Task: estimate the RPBE result for the (201) surface of HfTi3N4 (Cmmm) (remark: on (201), N next to Hf, H to N).
Answer: RPBE dissociative adsorption energy of NH3 (adjacent fragments) -0.10 eV

Task: estimate the RPBE result for the (101) surface of ScCoSn (Pnma) (remark: on (101), next to Co and Sc).
Answer: RPBE dissociative adsorption energy of NH3 (adjacent fragments) -1.07 eV

Q: What does RPBE give for a (111) slab of Gd3Hg5 (Cmcm) (remark: on (111), next to Gd)?
A: The RPBE dissociative adsorption energy of NH3 (adjacent fragments) is -0.80 eV.